Task: estimate the DFT (r2SCAN) result for Th3Si4 (Immm).
Answer: density ρ 8.47 g/cm³, atomisation energy per atom 5.90 eV/atom and DOS(E_F) 0.589 per eV per atom

Task: estimate the r2SCAN+rVV10 result for SD-Li2PO2N.
Answer: density ρ 2.67 g/cm³, decomposition energy (negative if stable) -6 meV per atom and atomisation energy per atom 4.97 eV/atom